## Al4CN2Se (I-42m)
PBEsol+D3(BJ) results
average electron effective mass: 0.21 m₀

## HgZnSSe (P6₃mc, no. 186)
MGGAC results
average electron effective mass: 0.13 m₀

## barium bismuth oxide Ba₂Bi₂O₅ (P2₁/c, no. 14), -0.75% axial strain in the [010] direction
r2SCAN results
average electron effective mass: 0.60 m₀

## Al₂SSe₂ (I4₁md, no. 109), -3.6% [110] uniaxial strain, lateral dimensions fixed
rSCAN results
average electron effective mass: 0.41 m₀

## In₂AlB₂N₅ (R3m, no. 160)
r2SCAN results
average electron effective mass: 0.25 m₀

## wurtzite CdSe (P6₃mc, no. 186)
OFR2 results
average electron effective mass: 0.08 m₀
observed: electron mass 0.13 m_e (at Γ)

## C₁₀H₁₀O₂S₂ (C2/c, no. 15), biaxial ε∥ = +0.75%, (010) plane
r2SCAN+rVV10 results
average electron effective mass: 2.33 m₀

## S (C2/c, no. 15), 6 GPa
r2SCAN+D3(BJ) results
average electron effective mass: 0.66 m₀

## Hg₂Mg₃S₄Se (R3m, no. 160), sheared by +3% between the [11-20] and [0001] axes
WC results
remark: doubtful: the differences between the cells may be largely numerical noise or rounding
average electron effective mass: 0.11 m₀

## AlN (Fm-3m), -1.5% uniaxial strain along [001]
HSE06 results
average electron effective mass: 0.38 m₀

## BaPbSn2O6 (Amm2), +0.5% biaxial strain in the (001) plane
PBEsol results
average electron effective mass: 0.35 m₀

## CsBrF₆ (R-3m, no. 166)
HSE06 results
remark: doubtful
average electron effective mass: 1.84 m₀

## C₅FeO₅ (C2/c, no. 15)
MGGAC results
average electron effective mass: 3.25 m₀

## C₁₂H₁₆NiO₂S₈ (P-1, no. 2)
r2SCAN results
average electron effective mass: 2.46 m₀

## potassium lithium chromium oxide KLiCrO₄ (I-4, no. 82), +2% biaxial strain in (001), no Poisson relaxation
vdW-DF-C09 results
remark: doubtful
average electron effective mass: 5.63 m₀

## GaAl₄P₄As (R3m, no. 160)
PBEsol results
average electron effective mass: 0.32 m₀

## ZnSb₂O₆ (C2/m, no. 12), in the unit cell of ZnV₂O₆
PBEsol results
average electron effective mass: 0.21 m₀

## rubidium potassium cadmium oxide RbKCdO₂ (I4mm, no. 107), biaxial ε∥ = +3%, (001) plane
PBEsol+D3(BJ) results
average electron effective mass: 0.66 m₀

## Cs4Ca2Cl4IBr3 (Amm2), -1% uniaxial strain along [010]
PBEsol results
average electron effective mass: 0.36 m₀

## Mg₂Cd₃Se₃Te₂ (R3m, no. 160), biaxial ε∥ = -1.5%, (10-10) plane
PBEsol results
remark: doubtful: the gap is so narrow that the bands may be inverted
average electron effective mass: 0.08 m₀

## rubidium bismuth sulfide RbBiS₂ (R3m, no. 160)
WC results
average electron effective mass: 0.22 m₀

## aluminum bismuth oxide AlBiO₃ (C2/m, no. 12)
PBEsol results
remark: doubtful: two programs disagree under PBEsol
average electron effective mass: 0.75 m₀

## BiAs₇Te₁₂ (Pm, no. 6)
HSE06+D3(BJ) results
average electron effective mass: 0.14 m₀

## KYSiSe2S2 (P21)
mBJ results
remark: doubtful
average electron effective mass: 1.60 m₀